First-principles data

compound, case, theory, sum of Hirshfeld spin populations on O and H of the hydroxo ligand, sum of Hirshfeld atomic spin populations over the tert-butoxido ligand
gaseous CrO2(OH)(OtBu)⁻, "doublet, anion of: (tert-butoxo)(hydroxo)dioxochromium", ωB97X-D3(BJ), 0.03, 0.04